Simulation summary

With DFT-PBEsol, we obtain for K2Mg3PbP4 (C222) a compression modulus of 24 GPa.
With PET-OMat-S (machine-learned potential), we obtain for ZrVCu (Imma) a compression modulus of 116 GPa.
With DFT (r2SCAN), we obtain for SrIr2As2 (I4/mmm) a compression modulus of 100 GPa.
Calculations on GaPOSeS<sub>2</sub> (P1) with MACE-MPA-0 (machine-learned potential) yield a compression modulus of 22 GPa.
Calculations on BaRh<sub>2</sub>Sb (R-3m) with MACE-MPA-0 (machine-learned potential) yield a compression modulus of 64 GPa.
Calculations on NiCo<sub>2</sub>Ge<sub>2</sub> (P3m1) with PET-OMat-S (machine-learned potential) yield a compression modulus of 166 GPa.
Calculations on HfZrTiMnAl3 (P3m1) with DFT-PBEsol yield a compression modulus of 107 GPa.
With DFT-PBEsol, we obtain for Mg2HgZnSe4 (I-42m) a compression modulus of 52 GPa.